Computed values

PdNi2Cr (space group P4/mmm, tetragonal) was studied in r2SCAN, where its L* equals 81, its CIE 1976 a* coordinate equals 1, its b* coordinate in CIELAB colour space equals 7 and its C*_ab equals 7.

Within r2SCAN, SnIn3Mg4 (space group Pmma, orthorhombic) is found to have a L* of 91, a CIE 1976 a* coordinate of 1, a b* coordinate in CIELAB colour space of -3 and a C*_ab of 3.

SnGa3Ba (space group I4mm, tetragonal) was studied in r2SCAN, where its L* equals 81, its CIE 1976 a* coordinate equals 1, its b* coordinate in CIELAB colour space equals -3 and its C*_ab equals 3.

Within r2SCAN, PtPdRuNb (space group Pmmm, orthorhombic) is found to have a L* of 84, a CIE 1976 a* coordinate of 0.00, a b* coordinate in CIELAB colour space of 2 and a C*_ab of 2.

Sn4BiTe5 (space group I4/m, tetragonal) was studied in r²SCAN+rVV10, where its L* equals 89, its CIE 1976 a* coordinate equals 3, its b* coordinate in CIELAB colour space equals 1 and its C*_ab equals 3.

Within r2SCAN, MoTi2C2 (space group C2/m, monoclinic) is found to have a L* of 74, a CIE 1976 a* coordinate of 3, a b* coordinate in CIELAB colour space of 3 and a C*_ab of 4.

Rh2Nb4Ta5 (space group C2/m, monoclinic) was studied in r2SCAN, where its L* equals 84, its CIE 1976 a* coordinate equals 0.00, its b* coordinate in CIELAB colour space equals 6 and its C*_ab equals 6.

ThRh2Ga (space group P63/mmc) was studied in r2SCAN, where its L* equals 78, its CIE 1976 a* coordinate equals -4, its b* coordinate in CIELAB colour space equals 3 and its C*_ab equals 5.